Computed values

Within r²SCAN, Ti3Si (space group Fm-3m) is found to have a net spin moment of 0.46 μB/atom.
CrAlF6 (space group P4/mmm) (P4/mmm order with 67% unlike pairs) was studied in LDA+U, where its net spin moment equals 0.38 μB/atom.